{"formula": "ordered In₀.₂₅Ga₀.₇₅Se", "sg": "Pm3̄m", "xc": "DFT-PBEsol", "remark": "doubtful", "energy of mixing from InSe and GaSe in the Fm-3m structure [meV/atom]": 18.05}